Simulation summary

- In2GaAlAs4 in R3m, neutral Ga_As center (next to 1 Al and 3 In), 32-atom supercell, elemental reference states: DFT (PBEsol) (remark: doubtful) defect formation enthalpy ΔH_f 1.7 eV
- PdPtS2 in I4_122: DFT (LDA) theoretical band gap 0.0 eV
- Fe3Co in P4/mmm: rev-vdW-DF2 DOS within ~0.4 eV of E_F 0.741 states/eV per atom, spin polarization around the Fermi energy -5.36 %, largest local magnetic moment (spin contribution) 2.529 μ_B
- Pb4Te3S in Pm-3m: MACE-MPA-0 (machine-learned potential) average volume per atom 34 Å^3/atom
- Ba3CaZr4O12 in P-42m: rigid-ion Morse (force field) average volume per atom 15 Å^3/atom
- Sc2Ga3AlN6 in Cm: MACE-MPA-0 (machine-learned potential) enthalpy of formation -1.0 eV atom⁻¹
- Ca2Sn in Pnma, (001) surface, 14.4 Å film: DFT (PBE) E_vac − E_F 3.2 eV
- AuCu3-type YIn3, (111) slab, film thickness 10.5 Å: DFT (PBE) (remark: doubtful) DOS within ~0.2 eV of E_F 0.483 states/eV per atom
- MgZnO2 in R3m, F_O center (next to 3 Mg and 1 Zn), biaxially strained by +3% in the (0001) plane ({111} in cubic notation), 7.14% replaced by fluorine: DFT (PBE) cell length a 3.369 angstrom, c-axis lattice parameter 15.78 angstrom, average distance from the dopant site to its 4 nearest neighbors 2.211 angstrom, change in average atomic volume 1.240 %
- MgAl4 in C2/m, (001) surface, 12.5 Å film: MEAM (force field) surface energy γ 0.8 J m-2
- In2ScGa3N6 in Cm: MACE-MPA-0 (machine-learned potential) bulk modulus B 122 GPa
- MoSeTe in P-3m1, ultrathin sheet, 1 layer thick: PET-OMat-S+D3(BJ) (machine-learned potential) energy of cleavage 0.6 J m-2
- LaScCo2Te2 in P-4m2: DFT (PBE) average volume per atom 21 Å^3/atom
- Mo2Te3S in Cm, sheet, 3 layers: rVV10 (remark: doubtful) ionization energy 4.1 eV
- CdZnO2 in P3m1: DFT (PBE) cell length a 3.430 angstrom, c-axis lattice parameter 5.678 angstrom, crystallographic density D_x 6.021 g/cc, avg. NN distance r_NN 2.044 angstrom, smallest interatomic separation 1.967 angstrom
- MoPb2 in P3_112, Sn_Pb center, 1 of 18 replaced: DFT (PBEsol) ΔE_sub -0.8 eV